## AlSb(001)/YGa<sub>6</sub> interface
r2SCAN results
interface energy: 0.21 J/m²